DFT results

F_O defect in amorphous InGaZnO4 with a low mass density of 4.75 g cm⁻³, fourfold O site in the pristine host with Ga at 1.86 Å and Zn at 1.96, 2.00 and 2.07 Å, E_F = E_C, ½F2 and ½O2 as references
functional: DFT-HSE06
remark: a learned potential made the glass; not checked against measurements; one site in one model
formation energy in charge state +1: -0.20 eV
formation energy in charge state -1: 0.62 eV

Y/Ta-codoped ZrO2 in the antipolar Pbca phase, 3.12 cation% Y and 3.12 cation% Ta, relaxed lattice parameters and positions (zero stress), one Zr30YTaO64 SQS, no configurational averaging
functional: r2SCAN+rVV10
remark: not checked against measurements
ΔE vs. Pca2_1: -14.4 meV per formula unit